Simulation summary

[HSE] ordered Sc0.125Al0.875N [Cm, no. 8], tantalum-on-scandium substitution, an ordered alloy: PL band width W(300 K) for hole capture by the +1 state = 0.66 eV
[HSE] α-gallia [R-3c, no. 167], nitrogen-on-oxygen substitution (remark: not checked against measurements): FWHM at 300 K of the luminescence from electron capture by a centre of charge 0 = 0.73 eV
[HSE] In3AlAs4 [P-43m], Cu on Al's site, an ordered alloy (remark: may be too deep; this method missed its lab check on levels): PL band width W(300 K) for hole capture by the -2 state = 0.19 eV
[HSE] 3R-MoS2 [R3m], B on Mo's site (remark: not checked against measurements): FWHM at 300 K of the luminescence from electron capture by a centre of charge 0 = 0.17 eV
[HSE] ordered Ge0.25Si0.75 [P-4m2, no. 115], copper-on-germanium substitution, an ordered alloy (remark: this method missed its lab check on levels): FWHM at 300 K of the luminescence from electron capture by a centre of charge 0 = 0.21 eV
[HSE] CuAu-I Ga0.5Al0.5As, carbon-on-aluminum substitution, an ordered alloy (remark: a charge may not be stable; this method missed its lab check on levels): PL band width W(300 K) for hole capture by the 0 state = 0.24 eV
[HSE] α-Si3N4 [P31c], Hf on Si's site, on the 6c site with 4 N neighbours at a mean 1.74 Å: PL band width W(300 K) for hole capture by the -1 state = 0.72 eV
[HSE] Al3YN4 [Cm, no. 8], cobalt-on-yttrium substitution, an ordered alloy (remark: this method missed its lab check on levels): PL band width W(300 K) for hole capture by the -1 state = 0.56 eV
[DD-RSH-CAM] ordered Hf0.5Zr0.5O2 [Cmmm, no. 65], gadolinium-on-hafnium substitution (remark: a lower state may be missing; this method missed its lab check on levels): FWHM at 300 K of the luminescence from electron capture by a centre of charge 0 = 0.76 eV
[DD-RSH-CAM] rutile magnesium difluoride, copper in an interstitial position (remark: a lower state may be missing; this method missed its lab check on levels): PL band width W(300 K) for hole capture by the +1 state = 0.95 eV
[DD-RSH-CAM] silicon carbodiimide nitride [Aea2, no. 41], magnesium in an interstitial position (remark: a lower state may be missing; the carriers may be the host's own; this method missed its lab check on levels): PL band width W(300 K) for hole capture by the +1 state = 1.23 eV
[HSE] 2H-WSe2 [P63/mmc], In on W's site (remark: not checked against measurements): FWHM at 300 K of the luminescence from electron capture by a centre of charge 0 = 0.16 eV
[DD-RSH-CAM] ordered ZnSe0.25S0.75 [P-43m, no. 215], antimony-on-selenium substitution, an ordered alloy (remark: this method missed its lab check on levels): FWHM at 300 K of the luminescence from electron capture by a centre of charge 0 = 0.38 eV
[DD-RSH-CAM] InAl7N8 [Cm], Ru on In's site, an ordered alloy: PL band width W(300 K) for hole capture by the 0 state = 0.62 eV
[DD-RSH-CAM] monoclinic zirconium oxide, titanium in an interstitial position (remark: a lower state may be missing; this method missed its lab check on levels): PL band width W(300 K) for hole capture by the +3 state = 0.78 eV
[HSE] MgAl2O4 spinel [Fd-3m], Cu on Mg's site (remark: this method missed its lab check on levels): PL band width W(300 K) for hole capture by the -1 state = 0.74 eV